| Crystal | Space group | Case | Method | Remark | Substitution energy [eV] |
|---|---|---|---|---|---|
| ilmenite CdSnO3 | - | Be dopant on a Sn site, sublattice concentration 1/8 | HSE06 | doubtful: it includes the strain energy of another functional's geometry | 3.6 |
| tantalum tungsten nitride (TaW3N4) | Pmm2 | Sn dopant on a W site (site 2 of 3), sublattice concentration 1/12 | r2SCAN | - | 2.6 |
| Hf3ZrS3Se5 | P1 | I substituting for Se (site 1 of 5), 1 in 10 | SevenNet-0+D3(BJ) (machine-learned potential) | - | 0.0 |
| cadmium tin telluride (CdSn5Te6) | C2/m | Bi dopant on a Sn site (site 1 of 3), sublattice concentration 1/15 | r²SCAN+SOC | doubtful: it includes the strain energy of another functional's geometry | 0.4 |
| cobalt boride (Co2B) | I4/mcm | Sc dopant on a Co site, sublattice concentration 1/16 | HSE06 | doubtful: the cell isn't fully relaxed | -0.9 |
| Ga2Al3N4P | I-4m2 | C dopant on a N site (next to 4 Al), sublattice concentration 1/20 | r²SCAN+D3(BJ)-ATM | - | 3.1 |
| lutetium scandium aluminum oxide (Lu2ScAlO6) | R3 | Hf dopant on a Sc site, sublattice concentration 1/4 | HSE06 | - | 1.9 |
| CaMo6Se8 | R-3 | I substituting for Se (next to 1 Ca and 3 Mo), 1 in 16 | BLYP | doubtful: it includes the strain energy of another functional's geometry | 0.9 |